First-principles data

Formula	Space group	Case	Functional	Remark	Result
an isolated pair of neutral N and O atoms	-	lowest electronic state found, spin-unrestricted	scalar-relativistic ωB97M-V	unlike r2SCAN's	net unpaired electron count at an internuclear distance of 0.15 Å 1; net unpaired electron count at an internuclear distance of 0.3 Å 1
beta-Si3N4	P63/m	Au on Si's site, charge 0, spin 1/2, about C1 symmetry, nucleus: N with 2 Si at 1.73 to 1.74 Å and 1 Au at 2.05 Å, 3.05 Å from the atom with the most spin	DD-PBE0 on HSE06 geometries	the ground state is unsure	¹⁴N Fermi contact hyperfine constant 13.0 MHz; ¹⁴N anisotropic hyperfine constant b (A∥ = a + 2b) 6.79 MHz; net spin within the atom's Voronoi cell 0.106 electrons
gas-phase ion-pair formation e⁻ + GeCl3(OtBu) → GeCl3⁻ + OtBu⁺ (rearranged) + e⁻	-	-	ωB97M-V//ωB97X-D3(BJ)	not checked against measurements	0 K thermochemical threshold energy 5.63 eV
a-In–Ga–Zn–O with cation ratio In:Ga:Zn = 5:1:6	-	O atom (bonded to 1 In and 3 Zn; 3.10 Å from the defect) at an O vacancy (charge +2; the missing O was bonded to 4 In; nearest metals In at 1.8 Å, In at 2.2 Å, In at 2.2 Å, In at 2.8 Å and In at 3.6 Å)	HSE06 on r²SCAN geometries	such values missed their lab check; a learned potential made the glass; includes a lasting rearrangement of the glass	oxygen-17 quadrupolar coupling C_Q -1.93 MHz
elementary step NH3* → NH2* + H* on the Si-terminated (011) surface of PtSi (axes b < a < c)	-	-	optB88-vdW//rev-vdW-DF2	not checked against measurements	reaction energy for separately adsorbed reactants and products -0.67 eV
the aqueous reaction SiF(OSiH3)3 + H3PO4 → HF + Si(OSiH3)3(OP(O)(OH)2)	-	undissociated molecules at 1 mol/L in pure water, no explicit solvent	r²SCAN-D4/SMD//B3LYP-D4	checked against only a few measurements; the continuum hydrates HF too weakly	Δ_rG(25 °C) 43.6 kJ/mol
W	Im-3m	Cl interstitial migration, highest-energy TS for 3D migration, Cl neighbors: 5 W	r2SCAN	-	Cl Bader charge -1.05 e; QTAIM atomic basin volume of Cl 12.4 Å³
diamond cubic Si	-	Mg on a lattice site (Mg(Si)), charge -1, spin 1/2, about C3v symmetry, nucleus: Mg with 4 Si at 2.49 to 2.66 Å, part of the defect, 2.66 Å from the atom with the most spin	r²SCAN on HSE06 geometries	the isotropic part lacks core polarization	isotropic part of the ²⁵Mg hyperfine tensor 0.04 MHz; axial component b of the ²⁵Mg hyperfine tensor (A_∥ = A_iso + 2b) -2.86 MHz